crystal & system & theory & remark & E$_{des}$ of the etch product [eV] \\
\hline
α-AlF$_3$(01$\bar{1}$2) at the hexacoordinated surface site & reaction Al(acnac)2* + F* → Al vacancy + AlF(acnac)2(g) (acnac = 4-iminopent-2-en-2-olate) at a top Al atom (originally bonded to 6 F), 1.92 nm² cell & r2SCAN+rVV10 & not checked against measurements; a state may be metastable & 5.86 \\